When perovskite-type SrHfO3 with 1 W on the Hf sublattice and 1 vacancy on the Sr sublattice per 8 formula units (lowest arrangement found, stress-free, space group P1) is calculated with r²SCAN+rVV10 (remark: not checked against measurements), the O-projected weight of the valence band edge is 0.95, the relative contribution of W orbitals to the CB edge is 0.61, the relative contribution of O orbitals to the CB edge is 0.20 and the relative contribution of Hf orbitals to the CB edge is 0.17.

When an O atom (bonded to 2 In and 1 Zn; 3.06 Å from the defect) at an O vacancy holding two H (charge +2; as one H on metal and a hydroxyl; the missing O was bonded to 2 In and 1 Ga; nearest metals Ga at 1.8 Å, In at 2.3 Å, In at 2.4 Å, Zn at 3.4 Å and Zn at 3.7 Å) in amorphous oxide with a metal composition of In:Ga:Zn = 5:1:6 is calculated with LAK on r²SCAN geometries (remark: such values missed their lab check; a learned potential made the glass), the electric quadrupole coupling constant C_Q of the O-17 nucleus is 5.87 MHz.

When a surface F atom (bonded to Al; 0.1 Å below the adsorbate-free surface's top heavy atom; one of 5 alike) beside intact adsorbed HNMe2 on AlN(0001), with three F for every four top Al atoms (coverage 1.00 per nm²) is calculated with PBEsol ΔSCF on r²SCAN+rVV10 geometries (remark: its lab check passed, but had no case like this; the slab has an unscreened polarization field; the slab's own field lowers the top's lines by roughly 0.55 eV against the substrate's; a bond of the surface opens), the BE(F 1s) relative to E_vac of the surface prior to adsorption (single-line experimental calibration) is 690.48 eV.

We ran r²SCAN ΔSCF on r²SCAN+rVV10 geometries on a W atom (in F5W; bonded to 5 F, and to 2 O of the surface) of the adsorbed product of the step O-H* + WF6 → O-WF5* + HF on (0001)-oriented hexagonal La2O3 with a hydroxylated surface carrying 10.0 OH sites per nm² (coverage 0.83 per nm²) (remark: not checked against measurements; one of several forms of this termination; the surface is metastable, as it has a lower form; the product may have lower forms; less sure for a transition metal in a compound) and found that its ΔBE_initial(W 4f7/2) vs. W bonded to 6 F in WF6(g) is -4.25 eV.

We ran r²SCAN+rVV10 on tetragonal P42/nmc ZrO2 with Sc substituting 6.25% of the cation sites and Cl substituting 3.12% of the anion sites (stress-free, one quasi-random Zr30Sc2O62Cl2 cell) (remark: the tetragonal cell is distorted, and is tetragonal only on average) and found that its mean atomic charge of Sc from Bader analysis is 2.08 e, its mean atomic charge of Zr from Bader analysis is 2.68 e, its mean atomic charge of O from Bader analysis is -1.34 e and its mean atomic charge of Cl from Bader analysis is -0.69 e.

We ran HISS on a H–O defect pair (H_i–O_i) in cubic In2O3 (net spin 1 μB at charge 0 and 0 μB at charge -1) (remark: one charge is never the lowest (negative U); the host also self-traps holes; such barriers missed their lab check, and real ones can be far lower) and found that its nonradiative hole capture barrier in the Marcus approximation, charge state -1 before capture is 0.06 eV.

When the reaction ScCp3* → ScCp2* + (Cp)* on Al/Sc-terminated Al3Sc(111) precovered with 3.4 C2H5 per nm² (2.03 nm² cell) is calculated with rev-vdW-DF2 (remark: this method missed its lab check on clean surfaces' barriers; the layer rearranges into a higher form than its reference, and a lower one may exist; only an estimate, as no saddle converged), the reaction barrier measured from the adsorbed reactant is 0.03 eV.

When a shorted capacitor of wurtzite Al0.67Sc0.33N (0001) between Mo(110) electrodes (8 cation planes thick, ordered alloy with zigzag chains of the rarer cation, bcc Mo strained to fit the film, abrupt single-domain model, polarized from bottom to top, with one N vacancy in the layer of cation plane 3 from the bottom, one per 83 Å², neutral cell, planes counted from the interface that the polarization points away from) is calculated with r²SCAN+rVV10 (remark: not checked against measurements), the DOS at the Fermi level in cation layer 1 is 0.048 per eV per cation, the DOS at the Fermi level in cation layer 2 is 0.0080 per eV per cation, the DOS at the Fermi level in cation layer 3 is 0.0013 per eV per cation, the DOS at the Fermi level in cation layer 4 is 0.00021 per eV per cation, the DOS at the Fermi level in cation layer 5 is 0.00029 per eV per cation and the DOS at the Fermi level in cation layer 6 is 0.0013 per eV per cation.